| formula | case | method | remark | result |
|---|---|---|---|---|
| Si(110):F (1 F per top Si) | etch step (*Si)(*SiF)2SiF + HF(g) → (*SiF)2SiF2 + *SiH (HF breaking the Si-Si back bond), lateral cell size: 1.25 nm² | transition-state theory on HSE06-D3(BJ)//r2SCAN+rVV10 | r2SCAN+rVV10 missed its lab check on barriers | log₁₀ of the barrier-crossing rate (s⁻¹ per free site) from the gas phase at 25 °C and 1 Torr -22.4; log₁₀ of the barrier-crossing rate (s⁻¹ per free site) from the gas phase at 250 °C and 1 Torr -11.4; log₁₀ of the barrier-crossing rate (s⁻¹ per free site) from the gas phase at 600 °C and 1 Torr -5.5; log10 k (k in s⁻¹, reaction from the adsorbed state, 25 °C) -15.8 |
| cleavage of the Al–O bond by H₂O₂ (O–O bond retained) in water for the AlF₂(H₂O)-OAl(OH)₂(H₂O) cluster model of Al₂O₃ | 3 extra explicit H2O, [etchant] = 1 M, incoming ligand coordinates to the metal first | LC-ωPBE-D3(BJ)/SMD//B3LYP-D4 | this method missed its lab check; includes the metal's uptake of water; the metal may hold too few waters; forms with a further bridge, which can be much lower, were left out | ΔG of the product complex vs. separated reactants (25 °C) 12.2 kJ/mol |